{"formula": "paraelectric Sn2P2S6", "case": "(010)-oriented surface, S termination above S, from the bulk band edges", "xc": "DFT-HSE06", "E_vac − E_CBM [eV]": 3.91}
{"formula": "monoclinic BaNi2S4", "sg": "No. 11", "case": "(001)-oriented surface, Ba (out of BaS) termination above S (out of BaS) and S, from the bulk band edges", "xc": "DFT-HSE06", "E_vac − E_CBM [eV]": 1.69}
{"formula": "spinel ZnAl2S4", "case": "(100)-oriented surface, half a layer of Zn termination above 2 S, from the bulk band edges", "xc": "DFT-r2SCAN", "E_vac − E_CBM [eV]": 3.66}
{"formula": "orthorhombic MnCrO4", "sg": "No. 63", "case": "(110)-oriented surface, O termination above Cr and 2 O, from the bulk band edges", "xc": "DFT-HSE06", "E_vac − E_CBM [eV]": 6.97}